crystal  space group  case  functional  remark  lattice thermal conductivity along b at 300 K by the Boltzmann equation in r2SCAN, with one element's mass changed [W/(m K)]  lattice thermal conductivity along c at 300 K by the Boltzmann equation in r2SCAN, with one element's mass changed [W/(m K)]
hexagonal gadolinium nickel chloride Gd₂Ni₂Cl  P6̄m2  temperature: 300, mass of: Cl, mass: 1.0  Boltzmann equation in r2SCAN+rVV10, with Cl's mass set to 1  without scattering by electrons or spins; metallic, and in good metals electrons carry most of the heat; the lattice part leaves out scattering by electrons, so may be too high  3.95  1.91